DFT results

1. Pt(MeCp)Me3 adsorbed on Si(100)-(2×1), with one F on each dimer atom, 0.85 intact molecules per nm²: HSE06-D3//r²SCAN+rVV10 (remark: not checked against measurements) E_slab+ads − E_slab − E_ads,free -0.53 eV
2. CH4 on unpassivated, bare Al(111), 0.91 intact molecules per nm²: r²SCAN+rVV10 (remark: this method missed its lab check) E_slab+ads − E_slab − E_ads,free -0.12 eV
3. Zr4Al3 in P6/mmm, hexagonal, substitutional Zr on the Al sublattice paired with a single Al vacancy: r²SCAN + transition-state theory with r²SCAN vibrations (remark: this method missed its lab check on diffusion in compounds; uses lower magnetic states in which it wasn't relaxed) log10 of the defect diffusivity in the basal plane in cm²/s at 300 °C -20.5
4. isolated neutral Rh–Pd atom pair, lowest-energy state found, with respect to the isolated atoms: scalar-relativistic MP2 (remark: not checked against measurements) E_int at R = 1.1 Å 124.7 eV, E_int at R = 1.2 Å 78.43 eV, E_int at R = 1.3 Å 48.60 eV, E_int at R = 1.4 Å 29.36 eV, E_int at R = 1.6 Å 9.437 eV
5. Ge in place of one N atom 4.8 Å below the N-terminated ε-TaN(10-11) surface: RPBE on rescaled rev-vdW-DF2 geometries (remark: the same calculation in rev-vdW-DF2 missed its lab check on pure metals) substitution energy (Ge taken from solid Ge, N returned to gaseous NH3 minus 3/2 H2) 5.76 eV
6. diamond-cubic Ge in Fd-3m, As migration by the interstitial mechanism, path: the lowest for long-range travel, charge +1: DFT-PBEsol (remark: a rival form or path lies close; the same calculation in r2SCAN missed its lab check) lowest eigenvalue of the saddle-point elastic dipole tensor relative to the orientation-averaged ground state (positive for lattice expansion) -9.5 eV, middle eigenvalue of ΔP = P_saddle − ⟨P_ground state⟩, with ⟨ ⟩ the average over orientations (positive for lattice expansion) -0.7 eV, ΔP_max, largest principal elastic dipole of the transition state after subtracting the orientation-averaged ground-state dipole (positive for dilatation of the crystal) 6.9 eV
7. substitutional W at the Ti site 3.8 Å below the Si/Ti-terminated Ti5Si3(0001) surface: rev-vdW-DF2 (remark: not fully relaxed) height of W relative to the top atomic plane of the clean surface -3.83 Å, Δr(W) relative to the lattice site 0.02 Å, distance from the tungsten atom to its nearest titanium neighbor 2.56 Å, distance from the tungsten atom to its nearest silicon neighbor 2.60 Å, Bader net atomic charge Q(W) -0.21 e, maximum host-atom displacement 0.04 Å
8. α-cristobalite SiO2(101) with 4.9 single silanols per nm², reaction O-H* + RuCp2 → O-Ru(C5H5)* + CpH (first ligand exchange), 1.63 nm² cell: ωB97M-V//r²SCAN+rVV10 (remark: r2SCAN+rVV10 missed its lab check on barriers) energy barrier measured from the adsorbed state 2.11 eV, energy of the transition state above the separated reactants 1.24 eV, reverse barrier from the adsorbed products 0.63 eV, effective energy barrier including the desorption step (largest climb from any state to any later state) 3.12 eV
9. perovskite (SrTiO3)_4 containing 1 Ti-site Mg and 2 Sr-site La, most favorable arrangement found, cell and ions relaxed, space group P1, pseudo-cubic axes with a ≤ b ≤ c, monodomain fixed-strain response at 0 K: DFT (LDA) (remark: the same calculation in r2SCAN+rVV10 missed its lab check; the cell is polar, so this may be a frozen ferroelectric's response; omits the quantum motion that keeps real SrTiO3 non-polar) minimum principal static relative permittivity 53.0, intermediate principal value of the static permittivity tensor 68.1, static dielectric constant εs (largest principal component) 99.9
10. Au adatom, S side, on free-standing monolayer Janus 2H-WSSe: DFT-HSE06 (remark: not checked against measurements) neutral-state formation energy with face-centred cubic gold as the reference phase 2.51 eV
11. interstitial H near the interface of Al2O3 on GaN(0001), 3.5 Å into the GaN from interface 2, the N face, (000-1), of GaN against Al2O3, bonded to 1 N at charge +1, bonded to 3 Ga at charge -1: TASK (remark: one site in one model; a metastable level in HSE06; the H stays a proton, with its electrons on the stack's own atoms; its depth differs with its charge; the same calculation in HSE06 missed its lab check) ε(0/-1) − E_VBM, GaN 1.20 eV
12. Cu(111) (clean surface), reaction [C3H6Cl2Si]H* + RuO4 → [C3H6Cl2Si]ORuO2(OH)* at a full inhibitor layer of trichloro(propyl)silane (bound by Si(nPr)Cl3 → SiC3H7Cl2* + Cl*; 2.0 per nm²), 1.48 nm² surface unit cell: r²SCAN+rVV10 (remark: not checked against measurements; an unconfirmed saddle) saddle-point energy relative to the isolated reactants 0.49 eV, reaction barrier from the adsorbed state 1.18 eV
13. F on O's site in amorphous In-Ga-Zn oxide (In:Ga:Zn = 2:1:3), at an O site originally bonded to Zn at 1.88 Å, Zn at 1.92 Å, In at 2.04 Å: DD-PBE0 (remark: a learned potential made the glass; not checked against measurements; one site in one model) transition level (+/−) below Ec -0.40 eV
14. NiSi in Pnma, free-standing 1.84 nm thick (010) film, 11 atomic layers, with 3.5 F atoms/nm² adsorbed in an ordered layer on the top face, 300 K, current along [100], by projection on atomic spheres: DFT-r2SCAN proportion of the total ballistic conductance G_bal on the Ni and Si atoms of plane 6 from the top 8.8 %, proportion of the total ballistic conductance G_bal on the Ni and Si atoms of plane 7 from the top 8.8 %, proportion of the total ballistic conductance G_bal on the Ni and Si atoms of plane 8 from the top 8.6 %, proportion of the total ballistic conductance G_bal on the Ni and Si atoms of plane 9 from the top 8.5 %, proportion of the total ballistic conductance G_bal on the Ni and Si atoms of plane 10 from the top 9.2 %, proportion of the total ballistic conductance G_bal on the Ni and Si atoms of plane 11 from the top 12.2 %
15. KTaO3 in its perovskite form, (001) film, -2% epitaxial strain, P4mm structure: DFT-PBEsol (remark: not checked against measurements) minimum Γ-point optical phonon wavenumber (20-atom cell, without LO/TO splitting) 86 1/cm, highest long-wavelength optical phonon frequency (20-atom cell, no longitudinal-transverse splitting) 972 1/cm
16. ordered Ge0.25Si0.75 in P-4m2, tetragonal, Pt at the Si position, ordered alloy, Wyckoff 1c, site NN: 4 Si, d_avg = 2.36 Å: DD-RSH-CAM (remark: unreliable, as a larger cell changes the relaxation energy greatly; this method missed its lab check on levels) lattice relaxation energy for electron capture by the +1 charge state 0.19 eV, mean energy of the phonons coupled to electron capture by a center of charge +1 29 meV
17. initially bare Au(100), after adsorbing 5.9 Br per nm², 1.34 nm² cell: r²SCAN+rVV10 (remark: from a provisional projection) mean ICOHP for Br-Au pairs where the added Br binds to 2 Au -1.58 eV, ICOBI bond index of the Br–Au bonds, averaged over added Br with Au coordination number 2 0.29
18. rutile germanium oxide in P42/mnm, tetragonal, B interstitial, at the lowest point of the migration energy curve: DFT-r2SCAN (remark: not checked against measurements) lowest principal value of the elastic dipole tensor for q = +3, EF = E_VBM (positive = expansive) 13.4 eV, median eigenvalue of Pij for q = +3 and EF = Ev (positive = lattice expansion) 13.4 eV, highest principal component of the elastic dipole tensor, P_max (charge state +3, Fermi level at the valence band maximum, positive for expansion of the host) 15.4 eV
19. gas-phase dissociative ionization e⁻ + SH(NMe2) → SH + NMe2⁺ + 2 e⁻: ωB97M-V//ωB97X-D3(BJ) (remark: not checked against measurements; a ground state's spin is unsure; the ion is taken intact, though it has a lower isomer) thermochemical threshold at 0 K 11.36 eV
20. clean, fully strained Si0.5Ge0.5(001)-2×1, lattice-matched in plane to Si (strain −2.0%), reaction As (adatom) + Si (top layer) → As (top layer) + Si (adatom) (an adatom's exchange into the top layer), surface cell area 2.36 nm²: RPBE//r²SCAN+rVV10 (remark: not checked against measurements; one random arrangement of the alloy) barrier height 0.93 eV, reverse barrier 0.79 eV
21. isolated neutral P–Xe atom pair, pair potential normalized to the Coulomb repulsion of the bare nuclei, lowest electronic state obtained: scalar-relativistic r²SCAN (remark: not checked against measurements) V(r)/[Z₁Z₂e²/(4πε₀r)] at a separation of 1.2 Å 0.00793, V(r)/[Z₁Z₂e²/(4πε₀r)] at a separation of 1.3 Å 0.00598, V(r)/[Z₁Z₂e²/(4πε₀r)] at a separation of 1.4 Å 0.00443, V(r)/[Z₁Z₂e²/(4πε₀r)] at a separation of 1.5 Å 0.00325, V(r)/[Z₁Z₂e²/(4πε₀r)] at a separation of 1.6 Å 0.00236, V(r)/[Z₁Z₂e²/(4πε₀r)] at a separation of 1.8 Å 0.00123
22. AlB2-type hafnium diboride, structure optimized with r2SCAN: DFT-PBEsol areal ballistic conductance for transport normal to the (0001) plane 0.316 ×10¹⁵ S/m², areal ballistic conductance for transport normal to the (10-10) plane 0.345 ×10¹⁵ S/m², areal ballistic conductance for transport normal to the (11-20) plane 0.346 ×10¹⁵ S/m², areal ballistic conductance for transport normal to the (10-11) plane 0.342 ×10¹⁵ S/m²
23. gadolinium-doped ZrO2, monoclinic P21/c polymorph, 6.25% cation-site substitution, 1.56% of O sites vacant as compensation, coherent with the (001) plane of the polar phase at -3% biaxial strain, in its own most stable orientation, one SQS supercell (Zr30Gd2O63): r²SCAN+rVV10 (remark: not checked against measurements; the monoclinic phase is strongly distorted) mean static dielectric constant at fixed strain 19.4, ε⊥ at constant strain (long axis ∥ film normal, twofold axis in the film plane) 16.6, mean optical dielectric constant 4.82, lowest principal clamped static permittivity ε^S 16.5, intermediate principal value of the clamped static dielectric tensor 19.8, ε_max^S (static, largest principal value) 22.0
24. the gas-phase dissociation TaF5⁺ → TaF4 + F⁺: ωB97M-V//ωB97X-D3(BJ) (remark: not checked against measurements) dissociation energy at 0 K 10.04 eV